Computed values

| crystal | method | remark | ΔE of reaction with adsorbates at infinite separation [eV] |
|---|---|---|---|
| reaction RuHF₄* + H* → RuF₄* + H₂* on the Ru(0001) surface | rev-vdW-DF2 | this method puts whole depositions too far uphill | 0.35 |